Computed values

Within r²SCAN+U with independent particles and r²SCAN+U's gap, Pr2CuFeO6 in P21/c is found to have a spread in the absorption edge across light polarizations of 0.02 eV, a high-frequency dielectric constant ε_∞ in the independent-particle approximation of 10.65, an optical absorption coefficient α at 589 nm of 19.34 per μm and a photovoltaic efficiency limit for an absorber thickness of 30 nm of 11.1 %.
Ni₂V₄O₉ in Cc (gap: HSE06, wavelength: 589, thickness: 50) was studied in r²SCAN+U with independent particles and HSE06's gap, where its spread in the absorption edge across light polarizations equals 0.01 eV, its optical absorption coefficient α at 589 nm equals 35.50 per μm, its photovoltaic efficiency limit for an absorber thickness of 50 nm equals 25.5 % and its high-frequency dielectric constant ε_∞ in the independent-particle approximation equals 7.89.
Within r²SCAN+U with independent particles and r²SCAN+U's gap, mullite-type Bi₂Fe₄O₉ (gap: own, wavelength: 700, thickness: 200) is found to have a spread in the absorption edge across light polarizations of 0.04 eV, an optical absorption coefficient α at 700 nm of 0.00 per μm, a photovoltaic efficiency limit for an absorber thickness of 200 nm of 6.6 % and a high-frequency dielectric constant ε_∞ in the independent-particle approximation of 5.33.
CdZn7Se8 in F-43m was studied in r²SCAN with independent particles and HSE06's gap, where its spread in the absorption edge across light polarizations equals 0.00 eV and its high-frequency dielectric constant ε_∞ in the independent-particle approximation equals 6.10.
Mg2Ti3O8 in P63mc (gap: HSE06, wavelength: 589, thickness: 500) was studied in r²SCAN with independent particles and HSE06's gap, where its spread in the absorption edge across light polarizations equals 0.17 eV, its optical absorption coefficient α at 589 nm equals 0.00 per μm, its photovoltaic efficiency limit for an absorber thickness of 500 nm equals 0.0 %, its high-frequency dielectric constant ε_∞ in the independent-particle approximation equals 4.40 and its Abbe coefficient equals 24.1.
gamma-Ba₄Ta₂O₉ in P6₃/m (gap: own, wavelength: 589, thickness: 500) was studied in r²SCAN with independent particles and r²SCANh's gap, where its spread in the absorption edge across light polarizations equals 0.25 eV, its optical absorption coefficient α at 589 nm equals 0.00 per μm, its photovoltaic efficiency limit for an absorber thickness of 500 nm equals 0.0 %, its high-frequency dielectric constant ε_∞ in the independent-particle approximation equals 3.67 and its Abbe coefficient equals 37.9.
Within r²SCAN with independent particles and HSE06's gap, Rb₂HfO₃ in Cmcm (gap: HSE06, wavelength: 589, thickness: 500) is found to have a spread in the absorption edge across light polarizations of 0.90 eV, an optical absorption coefficient α at 589 nm of 0.00 per μm, a photovoltaic efficiency limit for an absorber thickness of 500 nm of 0.0 %, a high-frequency dielectric constant ε_∞ in the independent-particle approximation of 3.06 and an Abbe coefficient of 46.1.
Within r²SCAN with independent particles and r²SCANh's gap, Mg₂Ge₂As₃P in C2 (gap: own, wavelength: 800, thickness: 500) is found to have a spread in the absorption edge across light polarizations of 0.25 eV, an optical absorption coefficient α at 800 nm of 0.00 per μm, a photovoltaic efficiency limit for an absorber thickness of 500 nm of 19.0 % and a high-frequency dielectric constant ε_∞ in the independent-particle approximation of 9.03.
NaSbS₂ in C2/m was studied in r²SCAN with independent particles and HSE06's gap, where its spread in the absorption edge across light polarizations equals 0.59 eV, its high-frequency dielectric constant ε_∞ in the independent-particle approximation equals 17.92, its photovoltaic efficiency limit for an absorber thickness of 500 nm equals 20.8 % and its optical absorption coefficient α at 589 nm equals 35.89 per μm.
Within r²SCAN+U with independent particles and r²SCAN+U's gap, Cr8O21 in P-1 is found to have a spread in the absorption edge across light polarizations of 0.37 eV, a high-frequency dielectric constant ε_∞ in the independent-particle approximation of 5.93, an optical absorption coefficient α at 589 nm of 4.61 per μm and a photovoltaic efficiency limit for an absorber thickness of 50 nm of 13.4 %.
Within r²SCAN+rVV10 with independent particles and HSE06's gap, Cu₃TaTe₂Se₂ in Cmm2 is found to have a spread in the absorption edge across light polarizations of 0.17 eV, a high-frequency dielectric constant ε_∞ in the independent-particle approximation of 8.20, a photovoltaic efficiency limit for an absorber thickness of 500 nm of 9.0 % and an optical absorption coefficient α at 589 nm of 0.00 per μm.
Ba₃MgTaNbO₉ in P3m1 (gap: HSE06, wavelength: 589, thickness: 500) was studied in r²SCAN with independent particles and HSE06's gap, where its spread in the absorption edge across light polarizations equals 0.01 eV, its optical absorption coefficient α at 589 nm equals 0.00 per μm, its photovoltaic efficiency limit for an absorber thickness of 500 nm equals 0.0 %, its high-frequency dielectric constant ε_∞ in the independent-particle approximation equals 4.27 and its Abbe coefficient equals 32.4.
Within r²SCAN with independent particles and G0W0's gap, Al2Si2O7 in C2/c (gap: G0W0, wavelength: 308, thickness: 500) is found to have a spread in the absorption edge across light polarizations of 0.32 eV, an optical absorption coefficient α at 308 nm of 0.00 per μm, a photovoltaic efficiency limit for an absorber thickness of 500 nm of 0.0 %, a high-frequency dielectric constant ε_∞ in the independent-particle approximation of 2.44 and an Abbe coefficient of 113.6.
Cu₂NiTeO₆ in I2₁2₁2₁ was studied in r²SCAN+U with independent particles and r²SCAN+U's gap, where its spread in the absorption edge across light polarizations equals 0.15 eV, its high-frequency dielectric constant ε_∞ in the independent-particle approximation equals 4.99, its optical absorption coefficient α at 589 nm equals 5.66 per μm and its photovoltaic efficiency limit for an absorber thickness of 30 nm equals 8.17 %.
CdInSbTe in R3m was studied in r²SCAN with independent particles and HSE06's gap, where its spread in the absorption edge across light polarizations equals 0.16 eV, its high-frequency dielectric constant ε_∞ in the independent-particle approximation equals 9.77, its photovoltaic efficiency limit for an absorber thickness of 500 nm equals 28.8 % and its optical absorption coefficient α at 589 nm equals 9.78 per μm.
Within r²SCAN+rVV10 with independent particles and r²SCAN+rVV10's gap, NaGeN in P63mc (gap: own, wavelength: 589, thickness: 500) is found to have a spread in the absorption edge across light polarizations of 0.41 eV, an optical absorption coefficient α at 589 nm of 0.00 per μm, a photovoltaic efficiency limit for an absorber thickness of 500 nm of 9.0 % and a high-frequency dielectric constant ε_∞ in the independent-particle approximation of 6.59.